Calculated properties

a mean-field microkinetic model on RPBE//rev-vdW-DF2 (worse than guessing on published processes) predicts that Mo-on-Mo(110) thermal ALD (precursor: Mo(C3H5)(C5H5)(CO)2, first co-reactant: O2, second co-reactant: CH3OH) (doses: 10 Pa for 2 s then 100 Pa for 10 s then 100 Pa for 10 s, with 5 s purges) (remark: this model missed its lab check; the precursor already loosens a ligand as it lands; the model has no sink for the precursor's carbon, so any that stays limits growth; saturation is unsure, as dense layers rebuild the surface; self-limited growth) has a net growth per cycle of molybdenum at a deposition temperature of 200 °C of 0.97 atoms/nm², a net growth per cycle of molybdenum at a deposition temperature of 300 °C of 0.83 atoms/nm² and a net growth per cycle of molybdenum at a deposition temperature of 400 °C of 0.91 atoms/nm².